When a dilute Pd solute in D019 WCo3 (P63/mmc) is calculated with DFT (r2SCAN) (remark: it replaces Co; with a chemical potential of 0.0 eV for the replaced atom), the solution energy E_sol (elemental solute reference) is 0.28 eV. We ran DFT (r2SCAN) on Co as a dilute alloying solute in tetragonal Mo₂N (remark: it replaces Mo; with a chemical potential of 0.0 eV for the replaced atom) and found that its solution energy E_sol (elemental solute reference) is 0.70 eV. When a dilute Ba solute in A15 Nb3Al (Pm-3n) is calculated with DFT (r2SCAN) (remark: it replaces Al; with a chemical potential of -1.05 eV for the replaced atom), the solution energy E_sol (elemental solute reference) is 3.19 eV. We ran DFT (r2SCAN) on S as a dilute alloying solute in B2 RuAl (Pm3̄m) (remark: it replaces Al; with a chemical potential of -1.42 eV for the replaced atom) and found that its solution energy E_sol (elemental solute reference) is -0.14 eV. We ran DFT (r2SCAN) on a dilute B atom occupying a Si lattice site in ordered TiGe₀.₂₅Si₁.₇₅ (P1̄) (remark: with a chemical potential of -0.05 eV for the replaced atom) and found that its solution energy E_sol (elemental solute reference) is 0.37 eV. When S as a dilute alloying solute in SrRu₂P₂ (I4/mmm) is calculated with DFT (r2SCAN) (remark: it replaces P; with a chemical potential of -2.35 eV for the replaced atom), the solution energy E_sol (elemental solute reference) is -1.95 eV. When a dilute Nb solute in Fe2AlB2 (Cmmm) is calculated with DFT (r2SCAN) (remark: it replaces Fe; with a chemical potential of -0.69 eV for the replaced atom), the solution energy E_sol (elemental solute reference) is -0.05 eV. When Ga as a dilute alloying solute in WFe₂P₁₂ (Pbcn) is calculated with DFT (r2SCAN) (remark: it replaces Fe; with a chemical potential of -1.81 eV for the replaced atom), the solution energy E_sol (elemental solute reference) is 0.19 eV.